Computed values

* OH-covered wurtzite CoO(0001) (5.7 bridging OH/nm²) as a model for the native oxide on Co, MoOF4 adsorbed, 1.40 nm² periodic slab model: rev-vdW-DF2//r²SCAN+rVV10 (remark: not checked against measurements; includes a rearrangement of the surface; this method nearly closes the oxide's gap) molecular adsorption energy (negative if bound) -2.55 eV
* bare (110) face of tungsten, trichloro(cyclopentadienyl)hafnium adsorbed on a full inhibitor layer of (dimethylamino)trimethylsilane (bound by SiMe3(NMe2) → SiC5H14N* + ½ H2; 2.0 per nm²), less one molecule per cell,, 1.48 nm² periodic slab model: rev-vdW-DF2//r²SCAN+rVV10 (remark: not checked against measurements) molecular adsorption energy (negative if bound) -2.80 eV